- gaseous Sn(SH), name: (sulfanyl)tin: ωB97M-V//ωB97X-D3(BJ) (remark: not checked against measurements) vertical ionisation energy (VIE) 7.05 eV, adiabatic ionisation potential (AIP) 7.01 eV, EA_v 0.96 eV, adiabatic electron affinity (AEA) 1.11 eV, anion vertical electron detachment energy (VEDE) 1.18 eV
- gaseous Te(NCO)2, name: bis(isocyanato)tellurium: r2SCAN-D4//ωB97X-D3(BJ) (remark: not checked against measurements) vertical ionisation energy (VIE) 8.59 eV, adiabatic ionisation potential (AIP) 8.35 eV, EA_v 0.85 eV, adiabatic electron affinity (AEA) 2.67 eV, anion vertical electron detachment energy (VEDE) 3.69 eV